Simulation summary

compound & case & functional & remark & mean Zr polar displacement ⟨u_a⟩ [Å] & mean polar displacement Δ_Zr along b [Å] & mean Zr polar displacement along the c axis [Å] \\
\hline
perovskite BaZrO3 with 1 C for Zr in 8 formula units & stress-free, space group R3m, pseudocubic axes a ≤ b ≤ c & r²SCAN+rVV10 & not checked against measurements; its symmetry isn't settled; includes local shifts around the defects & 0.051 & 0.051 & 0.051 \\